Sb4B2O9 in P21212; HSE06 hybrid DFT; static dielectric constant 14
KY2S3 in P-3m1; r²SCAN, for the best-conducting or the mean polarisation; photon energy at which transitions between bands give an ε2 of 1 for the best-conducting or the mean polarisation 1.42 eV; energy of the lowest plasmon for the best-conducting or the mean polarisation 1.37 eV
AgMnSe2 in I-42d, no. 122; r2SCAN meta-GGA; bulk modulus 54 GPa
CuCd2GaTe4 in I-4, no. 82; DD-r²SCANH with spin-orbit coupling; calculated band gap 1.1 eV
α-CuMoO4; r²SCAN+U; calculated band gap 2.3 eV
Cu2NiO4 in C2/c; r²SCAN+U; largest atomic moment 1.68 μB; magnetisation 0.00 T; lead of parallel spins over the best other order -12 meV per magnetic atom
VPS3 in C2/m, no. 12; r²SCAN+rVV10; density 3.07 g/cm³; energy above competing phases -41 meV/atom; cohesive energy 4.32 eV/atom
Pb2PoTe in R-3m; r²SCAN+rVV10; shear modulus 26 GPa; Young's modulus 65 GPa